Simulation summary

Within DFT-r2SCAN, FeCa6N5 (C2) is found to have a V/N of 16.6 A^3/atom. BaThN4 (C2) was studied in DFT-PBEsol, where its total magnetic moment per atom equals 0.00 μB/atom. The (100) surface of Ga7AsN8 (Cm) was studied in r²SCAN+rVV10, where its γ_surf equals 0.21 J/m2. ZnAl2Te4 (I-4) (gap: HSE06, wavelength: 193, thickness: 500) was studied in r²SCAN with independent particles and HSE06's gap, where absorption reaches 1 per μm, where its E(α = 1 μm⁻¹) equals 2.59 eV. Within r²SCAN+rVV10, Sn2Zn3P4Te (I-4m2) is found to have a bulk modulus K of 71 GPa. Be3SiAs2Te2 (I-42d) was studied in DFT-HSE06, where its theoretical lowest direct bandgap equals 1.59 eV and its theoretical electronic band gap E_g with SOC included equals 1.38 eV. W18TiO38 (P3) was studied in r²SCAN+U, where its modulus of rigidity equals 135 GPa and its E equals 340 GPa. PdRb2P2 (Cmcm) was studied in r²SCAN+rVV10, where its theoretical lowest direct bandgap equals 1.28 eV. Within DFT-PBEsol, ZrHfCaN3 (P3m1) (wavelength: 555, thickness: 200) is found to have a redness (a*) of 10, a CIELAB yellow-blue coordinate b* of 8, a chroma of 13, a solar-weighted absorptance of a planar surface of 54 %, a luminous transmittance in daylight (200 nm film) of 2 % and a spectral bandwidth of optical hyperbolicity of 0.43 eV. Ga12PtLa4 (Im-3m) was studied in r²SCAN with the coupling to phonons, where its linear specific heat coefficient at the r2SCAN level equals 15.53 mJ/(mol K²). CaPo (Fm-3m) (carriers: electrons) was studied in PBEsol, with HSE06's band energies, where its best-axis electron mobility from a full-matrix-element calculation equals 120 cm²/(V s), its electron weighted mobility μ_w (mobility × DOS mass^(3/2)) equals 100 cm²/(V s), its electron transport lifetime τ_tr equals 24 fs, its thermopower magnitude at an electron density of 10¹⁸ cm⁻³ from the same model equals 440 μV K⁻¹, its acoustic phonon contribution to electron resistivity (to the nearest 5%) equals 0.00 % and its electron density-of-states effective mass (HSE06) equals 0.88 m0. Within DFT-PBEsol, the (10-11) surface plane of Ga9Cu37Si6 (R3m) is found to have a γ_surf of 1.53 J/m2. Within Boltzmann equation in PET-OMat, on a structure that the potential relaxed and DFT didn't, Cu5Pt4O9 (I-42m) (temperature: 300, grain: 50) is found to have a four-phonon scattering fraction for heat-carrying phonons at room temperature (BTE, MLIP) of 8.0 %, a Λ_50 at room temperature (phonon BTE, MLIP) of 172.1 nm, an aa component of the lattice thermal conductivity tensor at room temperature (phonon Boltzmann equation, ML interatomic potential) of 9.73 W m-1 K-1, a lattice contribution to the thermal conductivity along b at room temperature (Boltzmann transport, ML interatomic potential) of 9.73 W m-1 K-1, a κ_L,c(300 K) from MLIP + phonon BTE of 16.05 W m-1 K-1 and an orientationally averaged lattice thermal conductivity κ_lat with grain-boundary scattering (d = 50 nm, T = 300 K, ML potential, BTE) of 3.65 W m-1 K-1. Within DFT-r2SCAN, Cs2VSe3 (C2/m) is found to have a ρ of 4.03 g/cm3, a decomposition energy (negative if stable) of 4 meV atom⁻¹ and an E_coh of 3.56 eV atom⁻¹. ZnGa2As2S (Imm2) was studied in DFT-r2SCAN, where its theoretical bandgap energy equals 1.43 eV. Within DFT-r2SCAN, Sc2GeO5 (C2/c) is found to have a bulk modulus K of 154 GPa.